| crystal | space group | case | functional | result | expt. |
|---|---|---|---|---|---|
| BeZnS2 (beryllium zinc sulfide) | P3m1 | - | GGA-PBE | D_calc 3.323 g/cc; mean nearest-neighbour distance 2.177 Å; lattice parameter along the a axis 3.641 Å; unit-cell parameter c 6.030 Å; S-site bond distance averaged over the first neighbor shell 2.209 Å | - |
| Ni4SiPd3 | Pm | spins alternating (010) planes | GGA-PBEsol | D_calc 9.978 g/cc; mean nearest-neighbour distance 2.407 Å | - |
| TaWN2 (tantalum tungsten nitride) | Pmm2 | - | GGA-PBE | D_calc 15.32 g/cc; mean nearest-neighbour distance 2.217 Å; lattice parameter along the a axis 2.893 Å; cell parameter along the b axis 2.916 Å; unit-cell parameter c 5.048 Å; mean bond length between the W site and its 6 nearest neighbours 2.216 Å | - |
| HMnO2 | Cmcm | - | r²SCAN | D_calc 4.187 g/cc; mean nearest-neighbour distance 1.582 Å; lattice parameter along the a axis 3.103 Å; cell parameter along the b axis 11.73 Å; unit-cell parameter c 3.832 Å; mean bond length between the Mn site and its 6 nearest neighbours 2.026 Å | HMnO2 (phase not stated): density = 4.3 g/cm³ |
| intermetallic FeNi2 | I4/mmm | - | GGA-PBEsol | D_calc 9.021 g/cc; mean nearest-neighbour distance 2.464 Å; lattice parameter along the a axis 2.473 Å; unit-cell parameter c 10.43 Å; mean bond length between the Fe site and its 12 nearest neighbours 2.467 Å | FeNi2 (awaruite, Pm-3m): density = 8.1 g/cm³ (natural mineral, specific gravity, minor Co, S and SiO2) |
| Cs3HI2 | P4/mmm | - | PBE+D3(BJ) | D_calc 3.311 g/cc; mean nearest-neighbour distance 3.472 Å; lattice parameter along the a axis 5.247 Å; unit-cell parameter c 11.90 Å; Cs-site bond distance averaged over the first neighbor shell 3.593 Å | - |
| ZnS3 (zinc sulfide) | P-4m2 | - | GGA-PBEsol | D_calc 3.876 g/cc; mean nearest-neighbour distance 2.338 Å; lattice parameter along the a axis 4.405 Å; unit-cell parameter c 3.568 Å; mean bond length between the Zn site and its 6 nearest neighbours 2.748 Å | - |
| Mn5S8 (manganese sulfide) | C2/m | - | GGA-PBEsol | D_calc 4.668 g/cc; mean nearest-neighbour distance 2.237 Å; lattice parameter along the a axis 10.19 Å; cell parameter along the b axis 6.594 Å; unit-cell parameter c 5.623 Å; conventional unit-cell parameter β 90.99 degrees | - |
| W3ReS8 (tungsten rhenium sulfide) | P-6m2 | - | PBE+D3(BJ) | D_calc 7.970 g/cc; mean nearest-neighbour distance 2.404 Å; lattice parameter along the a axis 3.150 Å; unit-cell parameter c 24.10 Å; mean bond length between the Re site and its 6 nearest neighbours 2.395 Å | - |
| HfS2 (hafnium sulfide) | Pa-3 | - | GGA-PBE | D_calc 6.484 g/cc; mean nearest-neighbour distance 2.572 Å; lattice parameter along the a axis 6.287 Å; mean bond length between the Hf site and its 6 nearest neighbours 2.572 Å | HfS2 (P-3m1): density = 6.18 g/cm³ (pycnometry) |
| CuScO2 (copper scandium oxide) | P-6m2 | - | GGA-PBEsol | D_calc 4.845 g/cc; mean nearest-neighbour distance 2.092 Å; lattice parameter along the a axis 3.623 Å; unit-cell parameter c 4.236 Å; mean bond length between the Sc site and its 4 nearest neighbours 2.098 Å | - |
| Bi2TiAlO6 (bismuth titanium aluminum oxide) | P4/mmm | - | GGA-PBE | D_calc 8.302 g/cc; mean nearest-neighbour distance 2.074 Å; lattice parameter along the a axis 3.897 Å; unit-cell parameter c 7.757 Å; mean bond length between the Ti site and its 6 nearest neighbours 1.963 Å | - |
| In2O (indium oxide) | Pn-3m | - | GGA-PBEsol | D_calc 6.412 g/cc; mean nearest-neighbour distance 2.178 Å; lattice parameter along the a axis 5.029 Å; mean bond length between the In site and its 2 nearest neighbours 2.178 Å | In2O (phase not stated): density = 6.99 g/cm³ |
| ordered In0.5Ga0.25Al0.25P | Cm | - | GGA-PBEsol | D_calc 4.106 g/cc; mean nearest-neighbour distance 2.404 Å; lattice parameter along the a axis 13.31 Å; cell parameter along the b axis 4.007 Å; unit-cell parameter c 6.932 Å; conventional unit-cell parameter β 100.0 degrees | - |
| MgSnN2 (magnesium tin nitride) | R3m | - | GGA-PBEsol | D_calc 5.048 g/cc; mean nearest-neighbour distance 2.047 Å; lattice parameter along the a axis 3.405 Å; unit-cell parameter c 16.81 Å; Sn-site bond distance averaged over the first neighbor shell 1.992 Å | - |
| AgPb4Se4S4 | R3m | - | GGA-PBE | D_calc 6.072 g/cc; mean nearest-neighbour distance 2.671 Å; lattice parameter along the a axis 8.137 Å; unit-cell parameter c 19.76 Å; mean bond length between the Ag site and its 4 nearest neighbours 2.577 Å | - |